formula & space group & system & theory & remark & surface energy γ [J/m2] \\
\hline
intermetallic FeRhCoGa & F4̄3m & (110) surface, 4.1 Å film & r2SCAN & - & 2.06 \\
Ag8Al3 & C2/m & (001) surface, 10.1 Å film & HSE06 & doubtful: it includes the strain energy of another functional's geometry & 1.07 \\